ordered In0.5Ga0.5O [Amm2, #38] by r2SCAN → formation enthalpy -1.65 eV atom⁻¹
SrCuC [P-1] by r2SCAN → formation enthalpy -0.06 eV atom⁻¹
Sr2VO4F [C2/c, #15] by r2SCAN → calculated minimum vertical gap between the valence and conduction bands 4.37 eV
Re4MnSi2 [Cmme, #67], without spin polarization by r2SCAN → density 15.52 g cm⁻³, cohesive energy 6.22 eV atom⁻¹, DOS at the Fermi level 0.771 per eV per atom